Simulation summary

Task: estimate the PBEsol ΔSCF on HSE06 geometries result for a Hf atom (bonded to 6 O at 1.98 to 2.30 Å; 3.4 Å from the defect's centre; at the interface) at an O vacancy with added 2 H (charge +4; 0.7 Å into the amorphous HfO2 from the interface) in a stack of bilayer of a-HfO2 on top of a-In3GaZn2O8 (remark: atoms' shifts narrowly missed their lab check; one small model of the interface; includes a wider rearrangement of the stack; the passivant doesn't stay bonded at the defect; the frozen core made Hf's shifts 21% too large in test molecules).
Answer: defect-induced shift in the Hf 4f binding energy of the same atom 0.57 eV, ΔE_B^initial(Hf 4f) vs. the same atom without the defect 0.54 eV and ΔE_B^final(Hf 4f), screening term only, vs. the same atom without the defect 0.03 eV